First-principles data

When Ni(EtCp)2 adsorbed on Al/Ni-terminated NiAl(110) precovered with 2.4 (EtCp) per nm² (A = 1.64 nm²) is calculated with optB88-vdW//rev-vdW-DF2 (remark: the same calculation in rev-vdW-DF2 missed its lab check on clean surfaces; the search may have missed a lower arrangement of the layer), the chemisorption or physisorption energy (negative if bound) is -1.21 eV and the ΔE_ads relative to the clean surface (positive = weaker adsorption) is -0.07 eV.
When Rh(acac)(CO)2 adsorbed on Rh(211) precovered with 4.5 Si per nm² (1.78 nm² cell, acac: acetylacetonate) is calculated with RPBE//rev-vdW-DF2 (remark: the same calculation in rev-vdW-DF2 missed its lab check on clean surfaces), the chemisorption or physisorption energy (negative if bound) is -0.73 eV.
When WCl5 adsorbed on α-cristobalite SiO2(101) with 4.9 F per nm² (coverage 0.61 per nm², intact) is calculated with ωB97M-V//r2SCAN+rVV10 (remark: not checked against measurements), the E_slab+ads − E_slab − E_ads,free is -0.51 eV.
When adsorbed WF6 on clean InAs(110) (molecularly adsorbed at 0.64 per nm²) is calculated with ωB97M-V//r2SCAN+rVV10 (remark: the same calculation in r2SCAN+rVV10 missed its lab check), the E_slab+ads − E_slab − E_ads,free is -0.61 eV.
We ran r2SCAN+rVV10 on SiHMe3 adsorbed on hydroxylated rutile SnO2(110), with 4.7 terminal OH and 4.7 bridging OH per nm² (molecularly adsorbed at 0.78 per nm²) (remark: not checked against measurements; depends on the slab's thickness; at best metastable, as a reacted form is lower in r2SCAN+rVV10) and found that its E_slab+ads − E_slab − E_ads,free is -0.42 eV.
We ran ωB97M-V//r2SCAN+rVV10 on acetylacetone (enol) adsorbed on bare Si(111), with adatoms and rest atoms (2×2) (molecularly adsorbed at 0.65 per nm²) (remark: the same calculation in r2SCAN+rVV10 missed its lab check; at best metastable, as a reacted form is lower in r2SCAN+rVV10) and found that its E_slab+ads − E_slab − E_ads,free is -2.41 eV.
We ran optB88-vdW//rev-vdW-DF2 on Si2Cl6 adsorbed on Si-terminated Mo3Si(110) precovered with 8.9 Si per nm² (1.35 nm² cell) (remark: the same calculation in rev-vdW-DF2 missed its lab check on clean surfaces) and found that its chemisorption or physisorption energy (negative if bound) is -0.78 eV.
When hexafluoroacetylacetone (enol form) adsorbed on clean Al(111) (molecularly adsorbed at 0.91 per nm²) is calculated with rev-vdW-DF2 (remark: the same calculation in r2SCAN+rVV10 missed its lab check), the E_slab+ads − E_slab − E_ads,free is -1.74 eV.